Q: What does r²SCAN + transition-state theory give for the V_O-2H complex in a-GaZnO with Ga:Zn = 1:1 (mean over sites) (remark: a learned potential made the glass; not checked against measurements)?
A: The log₁₀(k/s⁻¹), 2 M–H → M–H + hydroxyl via the lowest barrier, charge state 0, 100 °C is -6.2, the log₁₀(k/s⁻¹), 2 M–H → M–H + hydroxyl via the lowest barrier, charge state 0, 250 °C is -0.7 and the log₁₀(k/s⁻¹), 2 M–H → M–H + hydroxyl via the lowest barrier, charge state 0, 400 °C is 2.4.

Task: estimate the PBEsol ΔSCF on r²SCAN+rVV10 geometries result for a C atom (in CH3; bonded to 3 H, and to 3 Mo of the surface) of the adsorbed product of the step NMe2* → NMe* + CH3* (earlier: NMe2 is adsorbed alone) on pristine Mo(110) (coverage 0.89 per nm²) (remark: its lab check passed, but had no case like this; the product may have lower forms).
Answer: binding energy Eb of the carbon 1s level with respect to the Fermi energy after calibration to one experimental line 284.36 eV

Q: What does r²SCAN+rVV10 give for the 180° domain wall on (21-30) in wurtzite BeO (an IDB* with a kink every 2½ cells, whose step moves those kinks, at +2% biaxial strain across the polar axis) (remark: not checked against measurements; small changes of the gap are unreliable)?
A: The theoretical E_gap (of a single domain, on the supercell's k-mesh) is 8.10 eV, the theoretical E_gap (with the walls, on the supercell's k-mesh) is 8.01 eV, the ΔEv (relative to single domain) is 0.06 eV and the CBM relative to the single-domain CBM is -0.03 eV.

Q: What does transition-state theory on r²SCAN+rVV10 give for the reaction Si-O + H2 → Si-H + H-O of one molecule with one Si-O bond in 7 at.% F-doped silica glass (SiOF) modeled as Si36F8O68 (at one 1.62 Å bond picked as typical, with the attacked Si bonded to 4 O, and the leaving O to 2 Si at an angle of 142° to the bond) (remark: not checked against measurements; the glass is a bond-switching model; no tunnelling or back reaction)?
A: The log10(A/s⁻¹) at 25 °C (ZPE term included in A) is 8.5, the log10 rate coefficient (s⁻¹, molecule already at the bond, 400 °C) is -11.9, the log10 of the reaction rate per bond in s⁻¹ at 400 °C, in equilibrium with the gas at 1 bar is -13.5, the log10(A/s⁻¹) at 400 °C (ZPE term included in A) is 8.6, the log10 rate coefficient (s⁻¹, molecule already at the bond, 900 °C) is -3.3 and the log10 of the reaction rate per bond in s⁻¹ at 900 °C, in equilibrium with the gas at 1 bar is -5.0.

Task: estimate the rev-vdW-DF2//r²SCAN+rVV10 result for an inhibitor layer of aniline (bound by aniline → C6H6N* + H*, opening a bond of the surface) on a-SiO2 with a Si-CH3 coverage of 4.1 nm⁻² (1.45 nm² cell) (remark: r2SCAN+rVV10 missed its lab check on layers' densities and losses; one patch of a glass that a learned potential made; sensitive to the site; the slab may have a lower form; this layer may not form).
Answer: differential adsorption reaction energy per molecule, 0 → 0.7 molecules/nm² (negative = exothermic) -1.26 eV, differential adsorption reaction energy per molecule, 0.7 → 1.4 molecules/nm² (negative = exothermic) -0.56 eV, differential adsorption reaction energy per molecule, 1.4 → 2.1 molecules/nm² (negative = exothermic) -0.48 eV, differential adsorption reaction energy per molecule, 2.1 → 2.8 molecules/nm² (negative = exothermic) -0.09 eV and differential adsorption reaction energy per molecule, 2.8 → 3.4 molecules/nm² (negative = exothermic) 0.57 eV

Task: estimate the r²SCAN-D4//ωB97X-D3(BJ) result for the gas-phase ion-pair formation e⁻ + AlMe2(StBu) → AlMe(StBu)⁺ + CH3⁻ + e⁻ (remark: not checked against measurements).
Answer: 0 K thermochemical threshold energy 9.39 eV

Q: What does rev-vdW-DF2 give for W(CH3C(CH2)(CH3)N) adsorbed on Si-terminated tetragonal WSi2(112) (remark: this method missed its lab check)?
A: The formation energy relative to W(s), CH4(g), NH3(g) and H2(g) is 2.73 eV.

Q: What does scalar-relativistic MP2 give for a pair of neutral Co and Rh atoms in vacuum (lowest electronic state found, relative to the separate atoms) (remark: not checked against measurements)?
A: The energy relative to the separated atoms at R = 1.5 Å is 3.756 eV.

Task: estimate the rev-vdW-DF2 result for SiCl3N(CH3)2 adsorbed on Co/Si-terminated CoSi2(110) (remark: this method missed its lab check on binding energies).
Answer: Gibbs adsorption energy within the harmonic approximation at 200 °C and 10 Pa 0.63 eV, Gibbs adsorption energy within the harmonic approximation at 300 °C and 10 Pa 0.90 eV and Gibbs adsorption energy within the harmonic approximation at 400 °C and 10 Pa 1.16 eV

Task: estimate the DFT-r2SCAN result for an In atom (bonded to 6 O; 3.13 Å from the defect) at interstitial H (charge -1; as a hydroxyl; nearest metals Ga at 2.3 Å, Zn at 2.5 Å, Zn at 2.6 Å, In at 3.0 Å and Zn at 3.1 Å) in amorphous InGaZnO4 cooled from the melt at 3 K/ps (remark: such values missed their lab check, which had only other elements; a learned potential made the glass; it may ionize in a larger cell; metals trap two of the electrons, and in HSE06 such forms are almost never as stable as charge +1).
Answer: nuclear quadrupole interaction constant C_Q(¹¹⁵In) 165 MHz and asymmetry parameter of the nuclear quadrupole interaction 0.30

Q: What does r²SCAN+rVV10 give for a surface Hf atom (bonded to 6 O, and to Cl of the adsorbate; 1.8 Å below the adsorbate-free surface's top heavy atom; one of 3 alike) beside reacted ZrCl4 (split into Cl3Zr (on Hf and O) and Cl (on Hf)) on hydroxylated monoclinic HfO2(-111) surface (2.3 terminal OH/nm², 2.3 bridging OH/nm²) (coverage 0.76 per nm²) (remark: other products may be lower)?
A: The smallest bonded Hf–O distance is 2.01 Å, the Hf-O bond length (max) is 2.29 Å and the surface–adsorbate Hf–Cl bond length is 2.79 Å.

Task: estimate the ωB97X-D3(BJ) result for gaseous ZnHCl (name: chlorohydridozinc).
Answer: r(Zn-H) 1.519 Å, r(Zn-Cl) 2.102 Å and chlorine–zinc–hydrogen angle 180 °

Q: What does HSE06 ΔSCF on r²SCAN geometries give for a vacancy of Hf next to interstitial H in HfZrO4 (Pc) (polar orthorhombic phase, Hf and Zr in alternate (001) planes, charge -1, atom: O with 1 H at 0.98 Å and 2 Zr at 2.09 to 2.17 Å, 1.0 Å from the defect) (remark: such values missed their lab check)?
A: The O 1s binding energy shift with respect to the corresponding site in the pristine bulk is 1.21 eV and the O 1s BE shift referenced to the mean over O sites in the pristine host is 0.97 eV.

Q: What does TASK on r²SCAN geometries give for InAs (space group F-43m) doped with 5.6×10²⁰ cm⁻³ Tl occupying 3.12% of the In sublattice (periodic array of neutral dopants, at the undoped r2SCAN+rVV10 lattice, no spin-orbit coupling) (remark: the same calculation in HSE06 missed its lab check)?
A: The theoretical change in the gap between the host-like VBM and CBM on doping is -0.074 eV.

Task: estimate the DFT-r2SCAN result for Rh(Ag) Σ11 (113)/[1-10] symmetric tilt grain boundary, fcc Rh host with Ag at the boundary (one solute atom per 0.84 nm²) (remark: only its sign was checked against measurements).
Answer: Rice-Wang ΔW_sep per solute, no solute migration to a better surface site after cleavage (< 0 embrittling) -1.01 eV and work of separation with solute minus that without, per area (solute not moved to another surface site after cleavage) -0.19 J m⁻²

Task: estimate the DFT-r2SCAN result for a near-interface O vacancy with added NH, for a-SiO2 on a-InGaZnO4 (5.6 Å into the amorphous SiO2 from interface 1) (remark: one site in one model; not checked against measurements).
Answer: NH binding energy (positive = bound) vs. the free radical, charge state +2 before and after 1.58 eV, NH binding energy (positive = bound) vs. the free radical, charge state +1 before and after 4.23 eV, NH binding energy (positive = bound) vs. the free radical, charge state 0 before and after 6.62 eV, binding energy with respect to a gas-phase NH radical (positive when bound) for EF at the valence band edge of amorphous InGaZnO4 1.81 eV, energy released on attaching a gas-phase NH radical with EF midway between the VBM and CBM of amorphous InGaZnO4 2.86 eV and BE w.r.t. free NH radical (EF at amorphous InGaZnO4 CB minimum, positive = bound) 4.37 eV